{"formula": "trigonal Mn₄AlSnGe", "sg": "P3m1", "xc": "DFT (r2SCAN)", "mass density [g/cm^3]": 6.50, "energy relative to competing phases [meV per atom]": 75, "cohesive energy of the solid [eV atom⁻¹]": 3.49, "Fermi-level density of states [per eV per atom]": 0.44}
{"formula": "Ba2TcO3", "sg": "Immm", "xc": "DFT (r2SCAN)", "enthalpy of formation [eV atom⁻¹]": -2.31}